Simulation summary

O-atom transfer VOCl3(g) + CO(g) → VCl3(g) + CO2(g)
functional: ωB97X-D3(BJ)
entropy of reaction at 298 K and 1 bar: 15.5 J/(mol K)
ΔZPVE from reactants to products: 5.1 kJ mol⁻¹

Zn and Mo co-doped wurtzite AlN (12.5% and 4.17% of cation sites, respectively), stress-free, one quasi-random Al40Zn6Mo2N48 cell, lowest unconstrained path found for polarization reversal in 48 formula units
functional: r²SCAN+rVV10
volume per cation at the transition state: 21.90 Å^3
c/a ratio at the transition state: 1.622
calculated band gap (at the transition state): 0.70 eV

clean Ru(0001), AlCl3 adsorbed on a full inhibitor layer of aniline (bound by aniline → C6H6N* + ½ H2; 1.9 per nm²), less one molecule per cell,, 1.57 nm² cell
functional: r²SCAN+rVV10
remark: not checked against measurements
molecular ΔE_ads (negative for binding): -2.82 eV

Mo_i in amorphous Al2O3, charge +1, Fermi level at mid-gap, mean over cells' lowest sites
functional: PBEsol on r²SCAN geometries
remark: not checked against measurements; a learned potential made the glass; the glass settled further in some cells; this method may prefer other sites
heat of solution relative to bulk Mo: 4.04 eV
solution energy relative to a free Mo atom: -3.08 eV

wurtzite BeO (space group P63mc), Cr replacing Be (Cr_Be), charge -1, 5 unpaired electrons
functional: HSE06 (partly with r²SCAN force constants) + T-matrix
remark: not checked against measurements; the defect's scattering is probably a little low; a weak resonance can come from the cell's size; leaves out scattering by the defect's spin or reorientation
ν_res for phonon scattering: 3.9 THz

amorphous InGaZnO4 with a low mass density of 4.75 g cm⁻³, Zn atom (bonded to 4 O; 3.41 Å from the defect) at an O vacancy holding one H (charge -1; as H on metal; the missing O was bonded to 2 In, 1 Ga and 1 Zn; nearest metals Ga at 1.7 Å, Zn at 2.6 Å, In at 2.6 Å, In at 3.0 Å and Zn at 3.4 Å)
functional: HSE06 on r²SCAN geometries
remark: such values missed their lab check; a learned potential made the glass; it may ionize in a larger cell; metals trap two of the electrons, and in HSE06 such forms are almost never as stable as charge +1; includes a lasting rearrangement of the glass
⁶⁷Zn C_Q: 19.5 MHz

bare Co(0001), ordered monolayer of the carboxylic acid C7H6O2 (R-COOH → RCOO* + ½ H2, R = phenyl), 4.76 molecules per nm², 2 per cell
functional: optB88-vdW on rev-vdW-DF2 geometries
remark: not checked against measurements
energy change per molecule on reaction of the gas with the uncoated surface (negative if energy is released): -1.69 eV

a shorted capacitor of wurtzite GaN (0001) between B-ended ZrB2(0001) electrodes, 8 cation planes thick, AlB2-type ZrB2 strained to fit the film, abrupt single-domain model
functional: HSE06 band edges on the r²SCAN+rVV10 line-up
remark: this method missed its lab check; sensitive to the k-mesh; a band edge is near the Fermi level in r2SCAN+rVV10, so carriers may spill into the film; in GaN, electron barriers came out too high and hole barriers too low
n-type SBH (polarization away from the interface): 0.47 eV
Φn (P pointing toward the interface): 1.80 eV
hole Schottky barrier height with polarization pointing away from the interface: 2.76 eV
hole SBH at the interface on the head side of the polarization vector: 1.43 eV